DFT results

formula; space group; theory; electronic density of states near the Fermi level (within about 0.2 eV) [states/eV per atom]; Voigt–Reuss–Hill shear modulus [GPa]; Hill Young's modulus EH [GPa]; elastic tensor component C11 [GPa]; elastic tensor component C12 [GPa]; elastic tensor component C13 [GPa]
CaPt₂ZnGa; P4/nmm, No. 129; PBEsol; 0.368; 30.57; 84.42; 137.9; 98.63; 106.0